DFT results

- ceria (CeO2) (Fm-3m), C-on-O substitution: DD-RSH-CAM (remark: this charge state isn't settled) C–Ce nearest-neighbour bond length for charge -2 2.29 angstrom, C dopant offset from the lattice site at q = -2 0.00 angstrom